According to r2SCAN+rVV10 with HSE06 band edges, cubic CdSe(110) on CaB₂O₄(001) has a valence offset (film less substrate) of 1.86 eV and a conduction offset (film less substrate) of -3.97 eV.
At the r2SCAN+rVV10 with HSE06 band edges level, Lu₂Si₂O₇(110) on LaSeF(101̄0) shows a valence offset (film less substrate) of -2.18 eV and a conduction offset (film less substrate) of 2.10 eV.
According to r2SCAN+rVV10 with HSE06 band edges, ScPtSb(110) on RbDyS₂(101̄4) (remark: 4f levels left out) has a valence offset (film less substrate) of 2.23 eV and a conduction offset (film less substrate) of -0.13 eV.
According to r2SCAN+rVV10, Pnma Sb2Se3(100) on I41/amd TiO2(112) (remark: this method missed its lab check) has a valence offset (film less substrate) of 2.31 eV and a conduction offset (film less substrate) of 0.88 eV. In experiments on the interface of TiO2 with Sb2Se3, the conduction band offset is 0.74 eV (Sb2Se3's edge is the higher, film, from valence band offset and separately derived band gaps, HAXPES Kraut method).